LiPt<sub>2</sub>Al(113) (space group #123) / r2SCAN meta-GGA / work function: 4.49 eV
Fe6Al9Ge (space group P4mm), double counting: fixed, bands: pbesol, kelvin: 600 / PBEsol+DMFT at 600 K with a fixed double counting, paramagnetic / paramagnet's gap by DMFT: 0.0 eV / mass enhancement by DMFT: 1.31 / electronic heat capacity coefficient γ by DMFT, per formula unit: 13.1 mJ/(mol K²) / paramagnet's largest lasting local moment along one axis by DMFT: 0.21 μB / largest instantaneous local moment along one axis by DMFT: 1.66 μB
GeSb<sub>2</sub>Se<sub>6</sub> (space group #2) / r2SCAN+rVV10 / formation energy: -0.22 eV/atom
Y<sub>2</sub>MgRuO<sub>6</sub> (space group #11) / r2SCAN meta-GGA (remark: the magnetic order is undecided) / net magnetic moment: 0.00 μB/atom
BiOsO<sub>4</sub> (space group #2) / r2SCAN meta-GGA / largest atomic moment: 0.98 μB / magnetisation: 0.00 T
Ta4N (space group P21/c) / r2SCAN meta-GGA / density: 15.73 g/cm³ / energy above competing phases: 7 meV/atom / cohesive energy: 7.94 eV/atom / states at Fermi level: 0.40 per eV per atom
NdFeTe<sub>3</sub> (space group #63) / r2SCAN+rVV10 / density: 6.03 g/cm³ / energy above competing phases: 212 meV/atom / states at Fermi level: 0.25 per eV per atom
AuZn(100) (space group #198) / r2SCAN meta-GGA / work function: 4.59 eV
Zr2(CN2)N2 (space group Immm) / r2SCAN meta-GGA / net magnetic moment: 0.00 μB/atom
SrO2 (space group Immm), (201) surface / r2SCAN meta-GGA / surface energy: 0.48 J/m2
Ni2HfO5 (space group R32) / r2SCAN+U / formation energy: -1.64 eV/atom
copper(I) fluoride (CuF) (space group #63) / r2SCAN meta-GGA / formation energy: -1.14 eV/atom